Calculated properties

Sc4In2CN in P-3m1 by r2SCAN -> unscreened Drude ħω_p 4.04 eV, minimum unscreened ħω_p over polarizations 0.74 eV, lowest plasmon energy 12.71 eV, solar-weighted absorptance of an optically thick sample 48 %, daylight transmission at 10 nm thickness 37 %, width of the hyperbolic frequency range 0.00 eV
Ca3Ga2 in C2/c by r2SCAN -> stiffness coefficient c11 63.1 GPa, stiffness coefficient c12 22.4 GPa, stiffness coefficient c13 25.3 GPa, stiffness coefficient c22 49.9 GPa, stiffness coefficient c23 23.7 GPa, stiffness coefficient c33 70.5 GPa
Y6SnAs2Te3 in C2/m by r2SCAN+rVV10 -> enthalpy of formation -1.61 eV per atom
Hf3Pt4Zn2 in C2/m by r2SCAN -> number of electrons in occupied 5d states per Hf atom 3.0, occupied Hf 5d band centre relative to E_F -3.28 eV, number of electrons in occupied 5d states per Pt atom 9.0, occupied Pt 5d band centre relative to E_F -4.00 eV, number of electrons in occupied 3d states per Zn atom 10, occupied Zn 3d band centre relative to E_F -7.61 eV